GdRu2 in P63/mmc was studied in r2SCAN, where its density of states at the Fermi energy equals 0.97 per eV per atom.
VRuRhIr in Pmmm was studied in r2SCAN, where its density of states at the Fermi energy equals 0.75 per eV per atom.